Calculated properties

Pt2Ag5 (C2/m) / DFT-PBEsol / lowest optical phonon frequency at Γ (imaginary shown as negative): 86.21 cm^-1
GaAl4N5 (R3m), at 8 GPa / DFT-PBEsol / lowest optical phonon frequency at Γ (imaginary shown as negative): 108.2 cm^-1 / directionally averaged lattice thermal conductivity κL at room temperature: 150.3 W/mK / lattice thermal conductivity κ⊥ (normal to c) at room temperature: 192.4 W/mK / κl,avg (300 K, no isotope scattering): 156.0 W/mK
InGa4Sb5 (I-4m2) / DFT-r2SCAN / lowest optical phonon frequency at Γ (imaginary shown as negative): 39.92 cm^-1
SrCu2SiS4 (I-42m) / PET-MAD-S 1.6 (machine-learned potential) / lowest optical phonon frequency at Γ (imaginary shown as negative): 54.13 cm^-1